{"compound": "BaF2", "space_group": "Fm-3m, cubic", "system": "fluorite structure, uniaxial tension along [100], all other stress components relaxed", "method": "DFT (r2SCAN)", "remark": "past the first instability in r2SCAN", "distance between the F-F neighbours that the load stretches most (at 47.5% tensile strain) [Å]": 4.568, "distance between the F-F neighbours that the load stretches most (at 50% tensile strain) [Å]": 4.646, "distance between the F-F neighbours that the load stretches most (at 52.5% tensile strain) [Å]": 4.723, "distance between the F-F neighbours that the load stretches most (at 55% tensile strain) [Å]": 4.801, "distance between the F-F neighbours that the load stretches most (at 57.5% tensile strain) [Å]": 4.878}